TASK gives a silicon vacancy close to the interface between a SiO2 overlayer and 4H-SiC(11-20) (distance to interface 1: 3.8 Å, within 4H-SiC, site coordination: 4 C) (remark: one site in one model; the same calculation in HSE06 missed its lab check) a (-1/-2) charge transition level above the VBM of 4H-SiC of 2.00 eV and a (-2/-3) charge transition level above the VBM of 4H-SiC of 2.55 eV.
HSE06 on r²SCAN+rVV10 geometries predicts that a nonpolar o-phase (Pbcn) ZrO2 (010) film with 6 layers of metal ions and vacuum on both sides (H2O adsorbed on both surfaces at 2 per 26 Å² each, indexed to lattice parameters 5.0, 5.6 and 5.2 Å) (remark: not checked against measurements) has an energy of the parent bulk crystal relative to the bulk monoclinic (P21/c) phase of 112.1 meV per cation.
TASK on r²SCAN geometries predicts that InSb:Sn (F-43m, N_Sn = 4.5×10²⁰ cm⁻³, 3.12% of Sb sites) (periodic doping, neutral charge state, lattice vectors held at pristine r2SCAN+rVV10 values, SOC off) (remark: not checked against measurements) has a doping-induced valence band edge shift (aligned at the host cores) of 0.099 eV, a VBM spectral weight of 96 %, a fraction of the valence band edge state on tin of 4.5 %, an energy shift of the bottom of the conduction band on doping, with the cores of the host atoms lined up of 0.067 eV, a band-unfolding weight of the CBM state of 99 % and a Sn-projected weight of the conduction-band edge of 1.2 %.
r²SCAN+rVV10 predicts that the reaction O-H* + SiH3(NiPr2) → O-SiH3* + HNiPr2 (first ligand exchange) on hydroxylated anatase TiO2(001) (4.7 terminal OH nm⁻²) (1.28 nm² slab cell) (remark: the saddle covers only a later part of the step) has a d(H–N) at the TS (bond formed) of 1.03 Å, a d(Si–O) at the TS (bond formed) of 2.42 Å, a d(O–H) at the TS (bond cleaved) of 1.90 Å, a d(Si–N) at the TS (bond cleaved) of 1.88 Å and a lower bound on the imaginary mode frequency at the first-order saddle point of 38 cm^-1.
r2SCAN predicts that Ga at the (11-21)[1-100] symmetric tilt grain boundary of hcp Ru (0.84 nm² per solute atom) (remark: not checked against measurements; the host has moments that may be an artifact) has an energy change on moving the solute from a substitutional site in bulk Ru to its most stable site on either fracture surface of -2.01 eV.
HSE06 on r²SCAN geometries predicts that a Ga atom (bonded to 4 O; 3.61 Å from the defect) at an O vacancy holding one H (charge +1; as H on metal; the missing O was bonded to 1 In and 2 Ga; nearest metals Ga at 2.0 Å, In at 2.1 Å, Ga at 3.0 Å, Ga at 3.1 Å and Ga at 3.6 Å) in amorphous In-Ga mixed oxide with a molar In-to-Ga ratio of 1:5 (remark: such values missed their lab check; a learned potential made the glass) has a quadrupole interaction constant C_Q of the ⁷¹Ga nucleus of 23.3 MHz.
binary-encounter-Bethe (BEB) theory on G0W0 levels//ωB97X-D3(BJ) predicts that gaseous AcOEt (name: ethyl acetate) (remark: not checked against measurements) has a total EI cross section (100 eV) of 13.4 Å², a total EI cross section (200 eV) of 11.0 Å², a total EI cross section (500 eV) of 6.65 Å² and a total EI cross section (1000 eV) of 4.08 Å².
HSE06 on r²SCAN geometries gives an In atom (bonded to 6 O; 3.16 Å from the defect) at an O vacancy holding one H (charge +1; as H on metal; the missing O was bonded to 2 In and 1 Ga; nearest metals Ga at 1.9 Å, In at 2.3 Å, In at 2.6 Å, In at 3.2 Å and In at 3.4 Å) in amorphous In-Ga mixed oxide with a molar In-to-Ga ratio of 2:1 (remark: such values missed their lab check, which had only other elements; a learned potential made the glass) a nuclear quadrupole interaction constant C_Q(¹¹⁵In) of 317 MHz.
harmonic transition-state theory on RPBE//rev-vdW-DF2 predicts that the reaction HfH(NH2)CpCl* → Hf(NH2)CpCl* + H* on Hf/N-terminated HfN(100) has a log10 of the rate constant of the forward reaction in s⁻¹ at 200 °C of 3.9, a log10 of the rate constant of the forward reaction in s⁻¹ at 300 °C of 5.6, a log10 of the rate constant of the forward reaction in s⁻¹ at 400 °C of 6.8 and a log10(k_rev/s⁻¹) at 300 °C, per site at unit coverages of 9.7.
DD-r²SCAN predicts that Al on Si's site next to B on Si's site in diamond cubic Si [Fd-3m] (net spin 0 μB at charge 0 and 1 μB at charge -1) (remark: such values missed their lab check) has a vertical transition energy for radiative electron capture, initial charge state 0 of 1.01 eV, a vertical electron photoionization energy of the defect in charge state -1 of 1.08 eV, a vertical emission energy for radiative capture of a hole by the defect in charge state -1 of 0.07 eV and a vertical optical ionization energy, hole to the valence band, initial charge state 0 of 0.14 eV.
PBEsol ΔSCF on r²SCAN geometries gives the Al(Si)–S(O) pair in α-quartz SiO2 (charge +3, atom: S with 2 O at 1.60 to 1.78 Å, part of the defect) (remark: such values missed their lab check, which had only other elements; less sure, as charge may have moved towards the hole) a S 2p BE shift referenced to the sulfur-on-oxygen defect with charge 0 of 6.31 eV.
RPBE//r²SCAN+rVV10 gives the etch step (*Ge)2GeBr2 → the surface without it + GeBr2(g) (GeBr2 leaving; once the site has reacted with 1 HBr) on Ge(111), with one Br on each top Ge atom (1.25 nm² cell) (remark: not checked against measurements; includes the relief of any strain from the step before; includes the strain of a crowded layer) a reaction energy to the pre-desorption adsorbed state of -1.79 eV.
PBEsol gives V(Be)-mediated Mg(Be) diffusion in wurtzite BeO (path: the lowest for long-range travel within one plane, charge -2) (remark: not checked against measurements) an Em of 1.60 eV.
r²SCAN+rVV10 gives the reaction O-H* + Ga(NEt2)3 → O-Ga(NEt2)2* + HNEt2 (first ligand exchange) on hydroxylated β-Ga2O3(010) with 5.8 terminal and 5.8 bridging OH/nm² (1.37 nm² slab cell) a d(H–N) at the TS (bond formed) of 1.27 Å, a d(Ga–O) at the TS (bond formed) of 1.96 Å, a d(O–H) at the TS (bond cleaved) of 1.24 Å, a d(Ga–N) at the TS (bond cleaved) of 1.97 Å and a lower bound on the imaginary mode frequency at the first-order saddle point of 571 cm^-1.
HSE06 on r²SCAN geometries gives Y-substituted InGaZnO4 (R3m, 11.1% of the Zn sublattice, 1.4×10²¹ cm⁻³) (ordered uncharged dopants in a crystal with separate gallium and zinc layers, r2SCAN-optimized lattice of the undoped material, spin-orbit effects ignored) (remark: not checked against measurements) a doping-induced valence band edge shift (aligned at the host cores) of -0.167 eV, a VBM spectral weight of 74 %, a fraction of the valence band edge state on yttrium of 0.5 %, an energy shift of the bottom of the conduction band on doping, with the cores of the host atoms lined up of -0.133 eV, a band-unfolding weight of the CBM state of 97 % and an Y-projected weight of the conduction-band edge of 1.2 %.
transition-state theory on HSE06-D3(BJ)//r²SCAN+rVV10 gives the reaction GeH3SiH3(g) + H* → SiH3* + GeH4(g) (exchange with a surface group; the molecule's Si atom gives one of its own H atoms to the leaving group, and takes the surface's) at a surface Ge atom next to Si on H-terminated Si(001)-(2×1) (periodic cell with a 2.36 nm² cross section) (remark: not checked against measurements) a log10 of the reaction rate per free site (s⁻¹) from the gas phase at 1 Torr and 400 °C of -8.7, a log10 of the reaction rate per free site (s⁻¹) from the gas phase at 1 Torr and 600 °C of -6.1, a log10 of the reaction rate per free site (s⁻¹) from the gas phase at 1 Torr and 800 °C of -4.3, a log10 of the reaction rate per free site (s⁻¹) from the gas phase at 1 Torr and 1000 °C of -3.1, a log10 of the rate constant (s⁻¹) for reaction from the adsorbed state at 400 °C of -1.5 and a log10 of the rate constant (s⁻¹) for reaction from the adsorbed state at 600 °C of 1.8.
r2SCAN gives an O atom (bonded to 2 In and 1 Ga; 2.80 Å from the defect) at an O vacancy (charge +2; the missing O was bonded to 3 In; nearest metals In at 2.7 Å, In at 2.7 Å, Ga at 2.8 Å, In at 2.9 Å and In at 3.2 Å) in amorphous In-Ga oxide (In:Ga = 1:1) (remark: such values missed their lab check; a learned potential made the glass) a ¹⁷O NMR quadrupolar coupling parameter C_Q of 4.69 MHz and a η (EFG) of 0.43.
r²SCAN+rVV10 gives the removal of one surface atom as H2O(g) on rearranged form of fluorinated hexagonal La2O3(0001), with F, after adsorbing 1.7 HF per nm² (lateral cell area of 1.20 nm²) (remark: not checked against measurements; a rebuilt layer, which a real surface needn't reach; an upper bound) an E_rem, lowest value among the sites found, any ligands sourced from the surface of 1.47 eV.
PBEsol gives layered hexagonal (held flat) GaN with Li on 12.5% of the cation sites and Ti on 25% of the cation sites (stress-free, one quasi-random Ga30Ti12Li6N48 cell) (remark: the same calculation in HSE06 missed its lab check) a calculated band gap Eg (counting any defect levels) of 1.23 eV.
DD-r²SCAN gives the point defect Pt(Al) in AlN (total magnetization (μB): 1 for q = +2, 2 for q = +1) (remark: from an extrapolated curve; such barriers missed their lab check, and real ones can be far lower) a ΔEb for hole capture, q = +1 (classical, from potential energy curves along the configuration coordinate) of 0.07 eV.
LDA + Kubo-Greenwood on PBEsol geometries gives a random distribution of Ti on the Ni sublattice of NiSi [No. 62] (24% of Ni sites, equivalent to 12.0 per 100 total lattice sites, no thermal vibrations, isotropic average) (remark: the lattice partly rebuilt itself on relaxing; a cell changed shape, which a film might not allow) a residual electrical resistivity of 189 μΩ·cm and a concentration-normalised residual resistivity of the defects of 16 μΩ cm per % of sites.
PBEsol predicts that a 3-atom In cluster on bare RuAl(110) (lowest form found, unreacted with the surface) (remark: the same calculation in r2SCAN+rVV10 missed its lab check) has a cluster binding energy per atom vs. separated adatoms on the surface (positive = bound) of 0.01 eV, an energy to remove one atom from the cluster as an isolated adatom of 0.01 eV and a cohesive energy per atom of the adsorbed cluster, including its bonding to the surface, vs. free atoms (positive = bound) of 3.57 eV.
BEEF-vdW on rev-vdW-DF2 geometries predicts that an ordered monolayer of the amine C8H19N (R-NH2 → RNH2*, R = octyl) on bare Re(0001) (3.81 molecules per nm², 1 per cell) (remark: not checked against measurements) has a grafting energy per molecule from the vapour onto the ungrafted surface (favourable when negative) of -1.16 eV and a WF of the uncoated surface of 5.24 eV.
LDA gives wurtzite GaN with Sr on 12.5% of the cation sites and Sn on 12.5% of the cation sites (stress-free, one quasi-random Ga36Sr6Sn6N48 cell, uniform polarization reversal through the layered hexagonal structure) (remark: the same calculation in r2SCAN+rVV10 missed its lab check; real films switch at far lower fields) a homogeneous-switching coercive field from the path's steepest slope, forward of 35.5 MV/cm and a backward-switching intrinsic Ec, from the steepest gradient of the energy–polarization path of 33.1 MV/cm.
G0W0@ωB97X-D3(BJ)//ωB97X-D3(BJ) predicts that gaseous Ti(C5Me5)(OMe) (name: methoxo(pentamethylcyclopentadienyl)titanium) (remark: not checked against measurements) has an ionization energy of occupied level 1, counted from the highest, degenerate levels grouped of 5.6 eV, an ionization energy of occupied level 2, counted from the highest, degenerate levels grouped of 6.6 eV, an ionization energy of occupied level 3, counted from the highest, degenerate levels grouped of 8.0 eV, an ionization energy of occupied level 4, counted from the highest, degenerate levels grouped of 9.9 eV, an ionization energy of occupied level 5, counted from the highest, degenerate levels grouped of 11.6 eV and an ionization energy of occupied level 6, counted from the highest, degenerate levels grouped of 11.6 eV.
LAK ΔSCF on r²SCAN geometries gives the O atom (of those within 4 Å) whose 1s level changes most at interstitial H (charge -1) in amorphous In-Zn mixed oxide with a molar In-to-Zn ratio of 2:1 (remark: not checked against measurements; a learned potential made the glass; without the cell's charged background, about 0.2 eV higher per unit of positive charge; some sites may ionize in a larger cell; some sites aren't minima in HSE06; some sites include a lasting rearrangement of the glass; most sites probably have a lower form) an O 1s core-level shift (CLS) from the mean O 1s binding energy of the defect-free film, averaged over the 10 sites with 3 In and 1 Zn nearest neighbours of -0.26 eV, an O 1s XPS binding-energy shift from the element's average in the defect-free film (mean over the 4 sites 4-fold coordinated by In) of -0.11 eV and an O 1s core-level shift (CLS) from the mean O 1s binding energy of the defect-free film, averaged over the 3 sites with 1 In and 2 Zn nearest neighbours of -0.39 eV.
r²SCAN ΔSCF gives an O atom (of a hydroxyl; neighbours Zn at 2.23 Å (which has 5 O), Ga at 2.32 Å (5 O), In at 2.39 Å (6 O), In at 2.45 Å (6 O); H at 0.971 Å; 0.97 Å from the defect) at an O vacancy holding two H (charge +2; as one H on metal and a hydroxyl; the missing O was bonded to 1 In and 2 Ga; nearest metals Ga at 1.9 Å, In at 2.1 Å, Ga at 2.5 Å, In at 3.1 Å and Ga at 3.5 Å) in amorphous In-Ga-Zn oxide (In:Ga:Zn = 2:3:1) (remark: a learned potential made the glass; without the cell's charged background, about 0.2 eV higher per unit of positive charge) an O 1s chemical shift in binding energy, referenced to the average of all O sites in the defect-free film of 1.33 eV.
harmonic transition-state theory on RPBE//rev-vdW-DF2 predicts that H elimination from cyclo[CH2CH2CHCHCH]* to give CpH* and H* on the Si/Ti-terminated (0001) facet of Ti5Si3 (remark: the program warned about an electronic state) has a log10 of the rate constant of the forward reaction in s⁻¹ at 200 °C of 6.6, a log10 of the rate constant of the forward reaction in s⁻¹ at 300 °C of 7.9, a log10 of the rate constant of the forward reaction in s⁻¹ at 400 °C of 8.8 and a log10(k_rev/s⁻¹) at 300 °C, per site at unit coverages of -0.2.
PBEsol predicts that a random distribution of Ru on the Cu sublattice of CuAl2 [No. 140] (concentration 19% on the copper sublattice, 6.2 per 100 sites overall) has a density of states at the Fermi level of 0.39 states/(eV atom).
r2SCAN gives vacancy-trapped iodine in Mo [No. 229] (I coordinated by 14 Mo) an I vibrational energy ħω (lowest of three modes, frozen host lattice) of 18 meV, an I vibrational energy ħω (middle of three modes, frozen host lattice) of 18 meV and a highest of the three localised-mode energies of iodine (frozen host) of 18 meV.
r²SCAN with semicore states predicts that a Ga atom (bonded to 5 O at 1.87 to 2.03 Å) in amorphous Ga-Zn mixed oxide with a molar Ga-to-Zn ratio of 5:1 (quenched structure 4, no defects) (remark: such values missed their lab check; a learned potential made the glass) has a quadrupole interaction constant C_Q of the ⁷¹Ga nucleus of -22.5 MHz.
r²SCAN on HSE06 geometries predicts that Au on Ga's site in zinc-blende GaAs [F-43m] (charge 0, spin 1, about C3v symmetry, nucleus: Ga with 4 As at 2.45 to 2.47 Å, 3.99 Å from the atom with the most spin, mean of 6 alike) (remark: the ground state is unsure; sensitive to the k-mesh) has a spin density integrated over the atom's Voronoi cell of 0.017 electrons.